## Ta2WMoS8 (P-6m2)
DFT-r2SCAN results
remark: doubtful: it includes the strain energy of another functional's geometry
E_form: -1.05 eV per atom

## TaTiCo3Ru3 (Pm)
SevenNet-0 (machine-learned potential) results
E_form: -0.26 eV per atom

## BaGeAs₂ (I4̄2d)
DFT-r2SCAN results
E_form: -0.72 eV per atom

## Rh₅In₆ (Immm)
DFT (LDA) results
remark: doubtful: it includes the strain energy of another functional's geometry
E_form: -0.41 eV per atom

## Ti2Co3Ir3 (R-3m)
DFT-HSE06 results
E_form: -0.28 eV per atom

## TiPd2Zn (I4/mmm)
BLYP results
remark: doubtful: it includes the strain energy of another functional's geometry
E_form: -0.53 eV per atom

## MgBrAt (C2/m), sheet, 1 layer
rVV10 results
E_form: -1.30 eV per atom

## Te₂SeO₇ (Pmn2₁)
r2SCAN+D3(BJ) results
E_form: -0.92 eV per atom

## Pd₄NiCuSn₂ (Pmmm)
SevenNet-l3i5 (machine-learned potential) results
E_form: -0.37 eV per atom

## IrRh₂Al₃ (P4/mmm)
DFT-HSE06 results
remark: doubtful: it includes the strain energy of another functional's geometry
E_form: -1.30 eV per atom

## RbK₂SnSb₃ (Cm)
DFT (LDA) results
remark: doubtful: it includes the strain energy of another functional's geometry
E_form: -0.39 eV per atom

## Mg2AuAg (Fm-3m)
DFT-PBEsol results
E_form: -0.44 eV per atom

## VPd₂NiGe₂ (P4̄m2)
MACE-MPA-0 (machine-learned potential) results
E_form: -0.33 eV per atom

## nickel monoboride (NiB) (Pnma)
DFT-r2SCAN results
E_form: -0.24 eV per atom
expt.: NiB (orthorhombic, Cmcm): formation enthalpy = -46.4 kJ/mol (298 K)

## LaYMn₂Al₆ (Fm3̄m)
DFT-HSE06 results
remark: doubtful: it includes the strain energy of another functional's geometry
E_form: -0.04 eV per atom

## ordered Mo₁.₅W₁.₅Si (R32)
DFT-PBEsol results
E_form: -0.24 eV per atom